Simulation summary

Calculations on Sc2Ag3Zn4 in P-3m1 with r2SCAN yield an unscreened Drude plasma energy of 4.11 eV, a minimum unscreened plasma energy over polarizations of 3.87 eV, a first (lowest) plasmon energy of 11.66 eV, a plasmonic quality factor −ε1/ε2 at 633 nm of 0.39, a fraction of incident sunlight absorbed by an opaque specimen of 40 % and a visible light transmittance of a 10 nm film of 32 %.

Calculations on Tl2SrThCl8 in Pmmm with r2SCAN+rVV10 yield a calculated bandgap of 3.3 eV.

With r2SCAN, we obtain for monoclinic Fe3Ir2 in C2/m a bulk modulus K of 223 GPa.

Calculations on orthorhombic MnNaS3Zr in Cmcm with r2SCAN yield a cell volume per atom of 20 Å3/atom.

Calculations on tetragonal PdSb2SrZn in P4/nmm with r2SCAN yield a n(Pd 4d) per atom summed over filled states of 9.5, an EF-referenced center of mass of the occupied Pd 4d partial DOS of -3.42 eV, a n(Zn 3d) per atom summed over filled states of 10, an EF-referenced center of mass of the occupied Zn 3d partial DOS of -7.98 eV, a n(Sb 5s) per atom summed over filled states of 1.7 and an EF-referenced center of mass of the occupied Sb 5s partial DOS of -9.90 eV.

Calculations on monoclinic B4Ni in Cm with r2SCAN yield a B–B nearest-neighbor distance of 1.63 angstrom and a Ni–B nearest-neighbor distance of 1.97 angstrom.

Calculations on monoclinic MnO3Tl in C2/c with r2SCAN+U shifted to the HSE06 gap yield a calculated offset of the absorption onset above the band gap of 0.22 eV, an absorption threshold for vertical transitions at α = 10 μm⁻¹ of 2.28 eV, a direct contribution to the absorption coefficient at 589 nm of 4.0 per μm and an ideal PCE at 0.5 μm absorber thickness (direct transitions only) of 25.4 %.

With r2SCAN, we obtain for tetragonal Ac2BiHO in I-4m2 an Ac–H nearest-neighbor distance of 2.53 angstrom, an Ac–O nearest-neighbor distance of 2.53 angstrom and an Ac–Bi nearest-neighbor distance of 3.62 angstrom.

With r2SCAN, we obtain for rhombohedral BiC2LiO6 in R-3 a mh (∥ ab) of 2.3 m_0 and a mh* along c of 14 m_0.

With r2SCAN+U, we obtain for trigonal Cl9Li2Rb3U in P-3m1 an E above hull of 19 meV atom⁻¹ and a mass density of 3.22 g cm⁻³.

With r2SCAN, we obtain for cubic AlNbO6Sr2 in Fm-3m an E above hull of 0.0 meV atom⁻¹, a cohesive energy of 6.36 eV/atom and a mass density of 5.50 g cm⁻³.

Calculations on cubic MgPdRhZn in F-43m with r2SCAN yield an unscreened plasma frequency of 5.54 eV, a root-mean-square Fermi velocity of 7.41 ×10⁵ m/s and a bulk resistivity × electron mean free path of 13.8 ×10⁻¹⁶ Ω m².

Calculations on triclinic KRbS2SeSn in P-1 with r2SCAN+rVV10 yield a bulk-to-shear modulus ratio of 2.40, a longitudinal wave velocity of 2.90 km/s, a transverse sound velocity of 1.50 km/s, a mean sound velocity vm of 1.68 km/s, a Debye temperature of 158 K and a minimum lattice thermal conductivity of 0.33 W m⁻¹ K⁻¹.

With r2SCAN, we obtain for tetragonal GaPt4Sn3Sr2 in P-4m2 an electric field gradient (EFG) Vzz at strontium nuclei of 1.04 ×10²¹ V/m², a ηQ(Sr) of 0.02, a Sr quadrupolar coupling magnitude of 7.70 MHz, a frequency of the uppermost Sr NQR line of 1.28 MHz, an electric field gradient (EFG) Vzz at gallium nuclei of -1.31 ×10²¹ V/m² and a ηQ(Ga) of 0.00.

Calculations on NaPrCr2O8 in I-4m2 with r2SCAN yield a mh (∥ ab) of 4.4 m_0 and a mh* along c of 10 m_0.

Calculations on orthorhombic Ca5SrZn6 in Cmmm with r2SCAN (remark: metallic, and in good metals electrons carry most of the heat) yield a bulk-to-shear modulus ratio of 1.50, a longitudinal wave velocity of 4.20 km/s, a transverse sound velocity of 2.50 km/s, a mean sound velocity vm of 2.76 km/s, a Debye temperature of 281 K and a minimum lattice thermal conductivity of 0.59 W m⁻¹ K⁻¹.